First-principles data

r²SCAN on r²SCAN+rVV10 geometries predicts that a C atom (in C2H5S; bonded to 3 H and C) of reacted EtSH (split into C2H5S (on La) and H (on O)) on La2O3(0001) (hexagonal phase, clean surface) (adsorbed at a surface density of 0.83 × 10¹⁴ per cm²) (remark: other products may be lower; a little less sure, as it converged slowly) has a QTAIM charge of C in the presence of the core hole, including the hole's charge of -1.10 e and a Bader electron gain ΔN of the adsorbate in response to core ionization (overestimates the transferred charge) of 0.14.

r2SCAN gives a vanadium-for-Si substitution adjacent to a Mg-for-Si substitution in 4H-SiC (4H polytype, charge -1, on the Si site with 4 C at 1.88 to 1.89 Å and the Si site with 4 C at 1.89 to 1.90 Å, atom: C with 1 V at 1.82 Å, 2 Si at 1.86 Å and 1 Mg at 2.14 Å, 1.8 Å from the defect) a ground-state Bader charge of C of -2.15 e and a C Bader charge variation ΔQ with respect to the perfect lattice of 0.58 e.

r²SCAN on r²SCAN+rVV10 geometries gives a C atom (bonded to H and 3 F) of intact adsorbed CHF3 on bare (-111) surface of monoclinic ZrO2 (adsorbed at a surface density of 0.75 × 10¹⁴ per cm²) a Bader charge on C in the ground state of 1.71 e.

r²SCAN on r²SCAN+rVV10 geometries predicts that a C atom (in C5HF6O2; bonded to 3 F and C; C-F 1.31 to 1.47 Å, C-C 1.50 Å) of reacted hexafluoroacetylacetone (enol) (split into C5HF6O2 (on Ga and N) and H (on N)) on bare GaN(10-10) (coverage 1.01 per nm²) (remark: other products may be lower) has a Bader charge on C in the ground state of 1.71 e.

r²SCAN on r²SCAN+rVV10 geometries gives a C atom (bonded to 3 H and Al; one of 2 alike) of intact adsorbed AlHMe2 on pristine TiN(100) (adsorbed at a surface density of 0.86 × 10¹⁴ per cm²) (remark: the hole is probably overscreened in this small cell) a QTAIM charge of C in the presence of the core hole, including the hole's charge of -1.40 e and a Bader electron gain ΔN of the adsorbate in response to core ionization (overestimates the transferred charge) of 0.41.

r²SCAN on r²SCAN+rVV10 geometries predicts that a C atom (bonded to 2 H and O, and to O of the surface) of intact adsorbed HCHO on amorphous HfO2 with 6.7 OH groups/nm² (adsorbed at a surface density of 0.84 × 10¹⁴ per cm²) (remark: one small patch, and a learned potential made the glass; at best metastable, as a reacted form is lower; a bond of the surface opens) has a Bader charge on C in the ground state of 1.06 e, a QTAIM charge of C in the presence of the core hole, including the hole's charge of -0.02 e and a Bader electron gain ΔN of the adsorbate in response to core ionization (overestimates the transferred charge) of 0.60.

r²SCAN on r²SCAN+rVV10 geometries predicts that a C atom (in C2H4O; bonded to H, O and C, and to O of the surface) of reacted MeCHO (turned into C2H5O2 (with OH from the slab, on Ti)) on hydroxylated anatase TiO2(001), with 4.7 terminal OH per nm² (coverage 0.78 per nm²) (remark: the real surface's full reconstruction is left out; other products may be lower) has a Bader charge on C in the ground state of 1.04 e, a QTAIM charge of C in the presence of the core hole, including the hole's charge of -0.07 e and a Bader electron gain ΔN of the adsorbate in response to core ionization (overestimates the transferred charge) of 0.72.

r²SCAN on r²SCAN+rVV10 geometries gives a C atom (bonded to H and 2 C; one of 3 alike) of intact adsorbed pyridine on bare In0.5Ga0.5As(110) (coverage 0.69 per nm²) (remark: the alloy is an ordered stand-in; less sure, as electrons probably drifted into a level that the hole pulls down) a QTAIM charge of C in the presence of the core hole, including the hole's charge of -1.23 e and a Bader electron gain ΔN of the adsorbate in response to core ionization (overestimates the transferred charge) of 0.36.

r²SCAN on r²SCAN+rVV10 geometries gives a C atom (bonded to 3 H and C; one of 6 alike) of intact adsorbed SiH2(NHtBu)2 on TaN(100) (cubic, clean, distorted) (adsorbed at a surface density of 0.65 × 10¹⁴ per cm²) (remark: the thin slab distorts; the surface is metastable, as it has a lower form) a Bader charge on C in the ground state of -0.01 e and a spread of the C 1s initial-state shifts across like atoms (highest minus lowest) of 0.28 eV.

r²SCAN on r²SCAN+rVV10 geometries gives a C atom (in C4H9S; bonded to 3 H and C) of reacted BuSH (split into C4H9S (on Si) and H (on Si)) on bare NiSi(010), in the setting Pnma, whose b is the shortest axis (coverage 0.89 per nm²) (remark: the thin slab distorts; the surface is metastable, as it has a lower form; other products may be lower; the hole is probably overscreened in this small cell) a QTAIM charge of C in the presence of the core hole, including the hole's charge of -1.09 e and a Bader electron gain ΔN of the adsorbate in response to core ionization (overestimates the transferred charge) of 0.31.

r²SCAN on r²SCAN+rVV10 geometries predicts that a C atom (in C3NiO3; bonded to O and Ni, and to Pt of the surface; one of 2 alike) of the adsorbed product of the step Ni(CO)4 → Ni(CO)3* + CO* on clean Pt(111) (adsorbed at a surface density of 0.94 × 10¹⁴ per cm²) (remark: the program warned about the relaxation's electronic state; the product may have lower forms) has a Bader charge on C in the ground state of 0.95 e, a QTAIM charge of C in the presence of the core hole, including the hole's charge of 0.26 e and a Bader electron gain ΔN of the adsorbate in response to core ionization (overestimates the transferred charge) of 1.04.

r²SCAN on r²SCAN+rVV10 geometries gives a C atom (in C2H5; bonded to 2 H and C, and to O of the surface) of reacted AlEt3 (split into C4H10Al (on Cu and O) and C2H5O (with O from the slab, with no bond to the surface)) on pristine Cu2O(111) (adsorbed at a surface density of 0.81 × 10¹⁴ per cm²) (remark: another termination may be more stable; the surface is metastable, as it has a lower form; other products may be lower) a Bader charge on C in the ground state of 0.50 e.

r²SCAN on r²SCAN+rVV10 geometries gives a C atom (in C5HF6O2; bonded to H and 2 C) of reacted hexafluoroacetylacetone (enol) (split into C5HF6O2 (on Zn) and H (on O)) on clean wurtzite ZnO(10-10) (adsorbed at a surface density of 0.75 × 10¹⁴ per cm²) (remark: other products may be lower) a Bader charge on C in the ground state of 0.09 e, a QTAIM charge of C in the presence of the core hole, including the hole's charge of -1.23 e and a Bader electron gain ΔN of the adsorbate in response to core ionization (overestimates the transferred charge) of 0.19.

r²SCAN on r²SCAN+rVV10 geometries predicts that a C atom (in C2H5S; bonded to 2 H, C and S) of reacted EtSH (split into C2H5S (on Al) and H (on O)) on hydroxylated α-Al2O3(1-102) surface with 4.1 terminal and 4.1 bridging OH groups per nm² (adsorbed at a surface density of 0.82 × 10¹⁴ per cm²) (remark: other products may be lower) has a Bader charge on C in the ground state of -0.03 e, a QTAIM charge of C in the presence of the core hole, including the hole's charge of -1.06 e and a Bader electron gain ΔN of the adsorbate in response to core ionization (overestimates the transferred charge) of 0.16.

r²SCAN on r²SCAN+rVV10 geometries gives a surface C atom (bonded to 3 H, and to C of the adsorbate; 0.2 Å above the adsorbate-free surface's top heavy atom) beside reacted CO (turned into C2H3O (with CH3 from the slab, on O)) on α-cristobalite SiO2(101) with 4.9 OCH3 per nm² (coverage 0.61 per nm²) (remark: other products may be lower) a Bader charge on C in the ground state of -0.06 e and a QTAIM charge of C in the presence of the core hole, including the hole's charge of -1.12 e.

r²SCAN on r²SCAN+rVV10 geometries gives a C atom (in C5H2F6O2; bonded to O and 2 C, and to Ge of the surface) of reacted hexafluoroacetylacetone (enol) (inserted into a surface Ge-Si bond) on Si0.5Ge0.5(100) surface with OH bound to the Si atom and H to the Ge atom of each dimer, on alternating sides of the row (adsorbed at a surface density of 0.82 × 10¹⁴ per cm²) (remark: one random arrangement of the alloy; other products may be lower) a Bader charge on C in the ground state of 0.32 e, a QTAIM charge of C in the presence of the core hole, including the hole's charge of -0.52 e and a Bader electron gain ΔN of the adsorbate in response to core ionization (overestimates the transferred charge) of 0.47.